DFT results

compound & system & theory & remark & result \\
\hline
O-deficient, Tb-doped monoclinic Hf₀.₅Zr₀.₅O₂ (P21/c), 12.5% of cation sites holding Tb and 3.12% of O sites empty for charge neutrality & zero stress, one Hf₁₄Zr₁₄Tb₄O₆₂ special quasirandom structure (SQS) & HSE06 on r2SCAN+rVV10 geometries & not checked against measurements; 4f levels left out & theoretical band gap (counting any defect levels) 5.18 eV \\
w-ZnO:Cd with Cd at 8.33% of cation sites & (0001)-oriented film at -2% biaxial strain, single Zn₄₄Cd₄O₄₈ special quasirandom structure & LDA & the same calculation in HSE06 missed its lab check & theoretical band gap (counting any defect levels) 0.60 eV \\
O-deficient, La-doped monoclinic HfO₂ (P21/c), 12.5% of cation sites holding La and 3.12% of O sites empty for charge neutrality & -2% biaxial strain relative to the polar phase's (001) plane, lowest-energy orientation for this phase, one Hf₂₈La₄O₆₂ SQS cell & r2SCAN & not checked against measurements & theoretical band gap (counting any defect levels) 4.30 eV \\
antipolar orthorhombic (Pbca) HfO2 with La on 9.38% of the cation sites and P on 9.38% of the cation sites & stress-free, one quasi-random Hf26La3P3O64 cell & LDA & not checked against measurements & theoretical band gap (counting any defect levels) 3.53 eV \\
wurtzite Al0.67Sc0.33N with Zn on 4.17% of the cation sites and Si on 4.17% of the cation sites & stress-free, one quasi-random Al28Sc16Si2Zn2N48 cell, lowest unconstrained path found for polarization reversal in 48 formula units & HSE06 on r2SCAN+rVV10 geometries & - & theoretical band gap (at the transition state) 4.00 eV \\
HfO₂ (tetragonal, P42/nmc) with 3.12% of the anions replaced by Se & no applied stress or strain, modeled with a Hf₃₂O₆₂Se₂ cell & HSE06 & not checked against measurements; the tetragonal cell is distorted, and is tetragonal only on average & theoretical band gap (counting any defect levels) 3.99 eV \\
rutile-structured TiO₂ with Ti-site co-substitution of 2 Zn and 4 Sb per 12-f.u. supercell & lowest arrangement found, stress-free, space group Cmmm & LDA & not checked against measurements & theoretical band gap 1.66 eV \\
antipolar orthorhombic (Pbca) ZrO2 with Ga on 6.25% of the cation sites and compensating vacancies on 1.56% of the O sites & clamped to the polar phase's (111) plane at -1% biaxial strain, in its own lowest orientation, one quasi-random Zr30Ga2O63 cell & r2SCAN & not checked against measurements & theoretical band gap (counting any defect levels) 4.00 eV \\
sphalerite-type AlN with Sr and Hf occupying 4.17% and 4.17% of the cation sublattice, respectively & zero stress, one Al₄₄Sr₂Hf₂N₄₈ special quasirandom structure (SQS) & r2SCAN & the same calculation in HSE06 missed its lab check & theoretical band gap (counting any defect levels) 2.33 eV \\
perovskite-phase SrZrO₃ with Ce occupying 1 of the Zr sites in 8 formula units & fully relaxed, space group P-1 & r2SCAN+rVV10 & not checked against measurements & theoretical band gap 2.84 eV \\
rock salt AlN with Ca on 4.17% of the cation sites and Sn on 4.17% of the cation sites & stress-free, one quasi-random Al44Ca2Sn2N48 cell & r2SCAN+rVV10 & the same calculation in HSE06 missed its lab check & theoretical band gap (counting any defect levels) 4.02 eV \\
non-polar orthorhombic (Pbcn) HfO2 with S on 1.56% of the anion sites & no applied stress or strain, modeled with a Hf₃₂O₆₃S cell & r2SCAN & not checked against measurements & theoretical band gap (counting any defect levels) 4.40 eV \\